Calculated properties

SiH2Cl2(ads) on NiSi(111) with Ni/Si termination by optB88-vdW//rev-vdW-DF2 (remark: the same calculation in rev-vdW-DF2 missed its lab check on binding energies) -> adsorption free energy in the harmonic approximation at 200 °C and 10 Pa 0.67 eV, adsorption free energy in the harmonic approximation at 300 °C and 10 Pa 0.90 eV, adsorption free energy in the harmonic approximation at 400 °C and 10 Pa 1.12 eV
SiH4 on a ScSi(010) surface terminated by both Sc and Si atoms (indexed with c < a < b) by RPBE//rev-vdW-DF2 (remark: the same calculation in rev-vdW-DF2 missed its lab check on binding energies) -> adsorption free energy in the harmonic approximation at 200 °C and 10 Pa 0.45 eV, adsorption free energy in the harmonic approximation at 300 °C and 10 Pa 0.67 eV, adsorption free energy in the harmonic approximation at 400 °C and 10 Pa 0.90 eV
MoOBr3 adsorbed on Mo/Si-terminated tetragonal MoSi2(110) by r2SCAN+rVV10//rev-vdW-DF2 (remark: the same calculation in rev-vdW-DF2 missed its lab check on binding energies) -> adsorption free energy in the harmonic approximation at 200 °C and 10 Pa -3.48 eV, adsorption free energy in the harmonic approximation at 300 °C and 10 Pa -3.17 eV, adsorption free energy in the harmonic approximation at 400 °C and 10 Pa -2.86 eV
AlCp adsorbed on Al/Sc-terminated Al3Sc(111) by rev-vdW-DF2 (remark: this method missed its lab check on binding energies) -> adsorption free energy in the harmonic approximation at 200 °C and 10 Pa -0.51 eV, adsorption free energy in the harmonic approximation at 300 °C and 10 Pa -0.27 eV, adsorption free energy in the harmonic approximation at 400 °C and 10 Pa -0.04 eV